Simulation summary

At the PBEsol+U+V (U and V by linear response) level, Al2VO4 (Imma) (element: V) shows a maximum local magnetic moment (PBEsol+U+V) of 2.19 μB.
At the PBEsol+U+V (U and V by linear response) level, Ba2 Li1 O6 Os1 (Fm$\bar{3}$m) (element: Os) shows a maximum local magnetic moment (PBEsol+U+V) of 0.43 μB.
According to PBEsol+U+V (U and V by linear response), Fe3 Li5 O8 (C2) (element: Fe) has a maximum local magnetic moment (PBEsol+U+V) of 3.88 μB.
At the PBEsol+U+V (U and V by linear response) level, Cu1 Mn1 S4 W1 (P$\bar{4}$2c) (element: Mn) shows a maximum local magnetic moment (PBEsol+U+V) of 4.16 μB.
According to PBEsol+U+V (U and V by linear response), calcite-type FeBO$_{3}$ (element: Fe) has a maximum local magnetic moment (PBEsol+U+V) of 3.99 μB.
At the PBEsol+U+V (U and V by linear response) level, F6 Ni1 Sc1 (R$\bar{3}$) (element: Ni) shows a maximum local magnetic moment (PBEsol+U+V) of 2.18 μB.
At the PBEsol+U+V (U and V by linear response) level, Fe1 In2 Li3 O6 (C2/m) shows a maximum local magnetic moment (PBEsol+U+V) of 3.96 μB.
At the PBEsol+U+V (U and V by linear response) level, Co1 O1 (P6$_{3}$/mmc) (element: Co) shows a maximum local magnetic moment (PBEsol+U+V) of 2.58 μB.
According to PBEsol+U+V (U and V by linear response), Cl6 Mn1 Ra2 (R$\bar{3}$) (element: Mn) has a maximum local magnetic moment (PBEsol+U+V) of 4.46 μB.
According to PBEsol+U+V (U and V by linear response), MgAlCrO4 (Imma) (element: Cr) has a maximum local magnetic moment (PBEsol+U+V) of 2.49 μB.
According to PBEsol+U+V (U and V by linear response), Cr1 O4 Sb1 (I4$_{1}$md) (element: Cr) has a maximum local magnetic moment (PBEsol+U+V) of 2.46 μB.
According to PBEsol+U+V (U and V by linear response), CuCr2O4 (I41/amd) (element: Cu) has a maximum local magnetic moment (PBEsol+U+V) of 2.49 μB.